Q: What does DD-PBE0 give for hydrogen interstitial defect in amorphous In-Sn-Zn oxide of metal composition In:Sn:Zn = 4:1:1 (150-atom cell, configuration 2, Fermi energy at the conduction band edge, ½H2 reference) (remark: a learned potential made the glass; not checked against measurements; includes a lasting rearrangement of the glass)?
A: The most-stable-site formation energy (charge -1, OH plus two adjacent trapped electrons) is 0.29 eV.

Task: estimate the HISS result for O-vacancy defect in a-In-Ga-Zn-O of metal composition In:Ga:Zn = 4:1:1 (atomic) (174-atom cell, configuration 3, Fermi energy at the conduction band edge, ½O2 reference) (remark: a learned potential made the glass; not checked against measurements).
Answer: defect formation energy at the lowest-energy site, q = +2 2.62 eV

Task: estimate the HISS result for interstitial H in amorphous In-Ga-Sn oxide (In:Ga:Sn = 4:1:1) (155-atom sample no. 5, Fermi level at the conduction band minimum, against ½H2) (remark: a learned potential made the glass; not checked against measurements).
Answer: defect formation energy at the lowest-energy site, q = +1 -1.28 eV and most-stable-site formation energy (charge -1, only hydridic H counted at -1) 0.67 eV